Computed values

Task: estimate the DFT (PBEsol) result for SrPbHf2O6 in Pmma (Pmma order with 67% unlike pairs).
Answer: formation energy per atom -3.1 eV/atom